DFT results

[BEEF-vdW] Al3CoNi3Pt [Amm2, No. 38], biaxially strained by +0.5% in the (010) plane: density of states within about 0.2 eV of the Fermi level = 0.619 states/eV per atom